First-principles data

At the WC level, tetragonal HgPbS2 in P-4m2 (remark: doubtful: the cell and its end members may not have kept one structure) shows a ΔE_mix vs. F-43m HgS and F-43m PbS of 30.41 meV atom⁻¹.